derived from perturbation theory for the dielectric response (r2SCAN) run on Rb₂PbSb₄Te₈ (No. 10) finished: refractive index for light polarised along the slowest principal axis = 4.52, mean Born dynamical charge on Sb = 5.63 e
r2SCAN meta-GGA run on Na₄Zr₂Si₃O₁₂ (No. 167) finished: static dielectric constant = 11.9
HSE06 hybrid DFT run on RbIn(CO₃)₂ (No. 15) finished: formation enthalpy = -1.63 eV/atom
r2SCAN, for the best-conducting or the mean polarisation run on SrCu₄P₂ (No. 166) (remark: above a zero of ε1 at 0.75 eV that is too damped to count) finished: energy of the first plasmon for the polarisation of highest conductivity or averaged over polarisations = 15.37 eV
PBEsol, Reuss's bound at 300 K run on LaTc₂Si₂B (No. 123) finished: Reuss lower bound on the bulk modulus at room temperature from GGA-PBEsol = 160.5 GPa
r2SCAN, with a core hole run on TbNi₂H₆ (No. 123) finished: mean Ni 2p3/2 core-level binding energy from core-hole calculations = 852.65 eV, range of Ni 2p3/2 core-level binding energies across sites = 0.00 eV
r2SCAN+rVV10 run on Zr₂PCl₂ (No. 164) finished: net magnetic moment μ = 0.00 μB per atom
r2SCAN meta-GGA run on YBiCu₂S₄ (No. 10) finished: electronic contribution to the dielectric constant = 11.99, minimum optical vibrational frequency = -32 1/cm, highest optical phonon frequency for q → 0 including the nonanalytic term = 328 1/cm
r2SCAN+rVV10 run on PrRh₂IrB₂ (No. 191) finished: mass density = 11.45 g/cm³, energy above the convex hull of competing phases = 39 meV atom⁻¹, electronic density of states at the Fermi level N(EF) = 0.46 per eV per atom
an independent-particle absorption spectrum with spin-orbit coupling (r2SCAN, with HSE06's shift) run on RaTeI (P4bm), gap: HSE06, wavelength: 589, thickness: 500 finished: theoretical blueshift of the optical absorption onset from the electronic band gap, spin–orbit effects included = 0.06 eV, refractive index at 589 nm including spin-orbit coupling = 2.44, double refraction at a wavelength of 589 nm with spin-orbit effects included = 0.314
HSE06 hybrid DFT run on KAuI2 (I4/mcm) finished: theoretical Eg = 3.73 eV
r2SCAN meta-GGA run on RbMoO₃(OH) (No. 1) finished: formation enthalpy = -1.93 eV/atom